Compound; Symmetry; Case; Method; Result
InAl2GaO6; Cm; (001) biaxial strain, ε = +2%; HSE06@PBE; computed smallest direct gap 3.688 eV
CaHBO3; P21/c; -2% biaxial strain in the (001) plane; DFT (PBE); "longest distance from Ca to its first shell of neighbours 2.411 Å; strain normal to the (001) plane 2.440 %"